DFT results

With HSE06, we obtain for SrCuF4 (I4/mcm) a static k value of 6.